Within r2SCAN ΔSCF, a Ti atom (bonded to 3 N at 2.04 to 2.13 Å, 1 O at 2.25 Å and 1 Si at 2.57 Å; bonded to the added Si; in the electrode's outer plane that the polarization points towards) at Si on Zr's site (2.1 Å into the orthorhombic Hf0.5Zr0.5O2 from the electrode's outer plane that the polarization points towards) in a stack of o-phase Hf<sub>0.5</sub>Zr<sub>0.5</sub>O<sub>2</sub> MIM stack with TiN(111) as both electrodes (remark: atoms' shifts narrowly missed their lab check; one small model of the interface; includes a wider rearrangement of the stack; atoms move off their sites; the stack's own moments are left out) is found to have an E<sub>B</sub>(Ti 2p, with defect) − E<sub>B</sub>(Ti 2p, same atom without defect) of -0.35 eV.
Within PBEsol ΔSCF on r2SCAN geometries, a Ti atom (bonded to 4 N at 2.04 to 2.14 Å and 1 O at 2.23 Å; 3.3 Å from the defect's centre; in the electrode's outer plane) at Al on N's site (2.4 Å into the monoclinic ZrO2(010) from the electrode's outer plane) in a stack of TiN(001)/m-ZrO<sub>2</sub>(010)/TiN(001) stack (remark: atoms' shifts narrowly missed their lab check; one small model of the interface; the stack has a lower, rebuilt form; includes a wider rearrangement of the stack; atoms move off their sites; the stack's own moments are left out) is found to have an E<sub>B</sub>(Ti 2p, with defect) − E<sub>B</sub>(Ti 2p, same atom without defect) of -0.37 eV, an initial-state term of ΔE<sub>B</sub>(Ti 2p) relative to the same atom in the defect-free model of -0.40 eV and a final-state contribution to the Ti 2p core-level shift relative to the same atom without the defect of 0.03 eV.
Ti on Hf's site next to a vacancy of Hf in HfSiO4 (I41/amd) (charge 0, atom: Ti with 7 O at 1.84 to 2.18 Å, part of the defect) was studied in r2SCAN ΔSCF (remark: such values missed their lab check, which had only other elements), where its Ti 2p core-level binding energy shift relative to substitutional Ti on the Hf site in charge state 0 equals -0.28 eV, its initial-state component of the Ti 2p XPS chemical shift, referenced to titanium substituting for hafnium in the 0 charge state equals -0.54 eV and its final-state component of the Ti 2p CLS (vs. Ti_Hf with q = 0) equals 0.26 eV.
A Ti atom (bonded to 4 O at 1.75 to 2.37 Å and 3 N at 2.13 to 2.39 Å; bonded to the added N; 0.9 Å outside the electrode's outer plane) at interstitial N (in the electrode's outer plane) in a stack of monoclinic HfO<sub>2</sub>(010) sandwiched between TiN(001) electrodes with an excess of 7.5 O atoms/nm² was studied in PBEsol ΔSCF on r2SCAN geometries (remark: atoms' shifts narrowly missed their lab check; one small model of the interface; includes a wider rearrangement of the stack), where its E<sub>B</sub>(Ti 2p, with defect) − E<sub>B</sub>(Ti 2p, same atom without defect) equals -0.08 eV, its initial-state term of ΔE<sub>B</sub>(Ti 2p) relative to the same atom in the defect-free model equals -0.36 eV and its final-state contribution to the Ti 2p core-level shift relative to the same atom without the defect equals 0.28 eV.
Rhodium substituting for titanium in tetragonal TiSrO<sub>3</sub> (charge -1, atom: Ti with 6 O at 1.89 to 1.98 Å, 3.9 Å from the defect) was studied in r2SCAN ΔSCF (remark: such values missed their lab check, which had only other elements), where its Ti 2p XPS chemical shift relative to the defect-free host equals -0.31 eV, its initial-state term of ΔE<sub>B</sub>(Ti 2p) (defective minus perfect crystal) equals -0.13 eV and its screening contribution to the Ti 2p binding-energy shift with respect to the pristine crystal equals -0.18 eV.
Within PBEsol ΔSCF on r2SCAN geometries, F on C's site next to Ti on Si's site in 4H-SiC (P63mc) (4H polytype, charge +3, on the C site with 4 Si at 1.88 to 1.90 Å and the Si site with 4 C at 1.88 to 1.89 Å, atom: Ti with 3 C at 1.96 to 2.00 Å and 1 F at 2.02 Å, part of the defect) (remark: such values missed their lab check, which had only other elements) is found to have a Ti 2p core-level binding energy shift relative to substitutional Ti on the Si site in charge state 0 of 1.67 eV.
The titanium-gallium pair (Ti<sub>Hf</sub>–Ga<sub>Hf</sub>) in ordered Hf<sub>0.5</sub>Zr<sub>0.5</sub>O<sub>2</sub> (Pc, No. 7) (polar orthorhombic phase, Hf and Zr in alternate (001) planes, charge -1, atom: Ti with 7 O at 1.80 to 2.46 Å, part of the defect) was studied in HSE06 ΔSCF on r2SCAN geometries (remark: such values missed their lab check, which had only other elements), where its Ti 2p core-level binding energy shift relative to substitutional Ti on the Hf site in charge state 0 equals -0.42 eV.
The titanium-gallium pair (Ti<sub>In</sub>–Ga<sub>In</sub>) in bixbyite In<sub>2</sub>O<sub>3</sub> (charge +1, on the In site with 6 O at 2.13 to 2.23 Å, atom: Ti with 6 O at 1.86 to 2.17 Å, part of the defect) was studied in r2SCAN ΔSCF (remark: such values missed their lab check, which had only other elements), where its Ti 2p core-level binding energy shift relative to substitutional Ti on the In site in charge state +1 equals -0.15 eV, its initial-state component of the Ti 2p XPS chemical shift, referenced to titanium substituting for indium in the +1 charge state equals -0.21 eV and its final-state component of the Ti 2p CLS (vs. Ti_In with q = +1) equals 0.06 eV.
Gold substituting for titanium in rutile (TiO<sub>2</sub>) (charge -3, atom: Ti with 6 O at 1.82 to 2.01 Å, 3.6 Å from the defect) was studied in r2SCAN ΔSCF (remark: such values missed their lab check, which had only other elements; less sure, as charge may have moved towards the hole), where its Ti 2p XPS chemical shift relative to the defect-free host equals -0.92 eV and its screening contribution to the Ti 2p binding-energy shift with respect to the pristine crystal equals -0.49 eV.
A Ti atom (bonded to 1 O at 2.08 Å, 1 C at 2.10 Å and 4 Al at 2.73 to 3.08 Å; bonded to the added O; 1.8 Å into the electrode from the electrode's outer plane) at O on C's site (2.0 Å into the electrode from the electrode's outer plane) in a stack of Ti<sub>3</sub>AlC(001)/a-HfO<sub>2</sub>/Ti<sub>3</sub>AlC(001) stack was studied in LAK ΔSCF on r2SCAN geometries (remark: atoms' shifts narrowly missed their lab check; one small model of the interface; the stack's own moments are left out), where its E<sub>B</sub>(Ti 2p, with defect) − E<sub>B</sub>(Ti 2p, same atom without defect) equals 0.06 eV.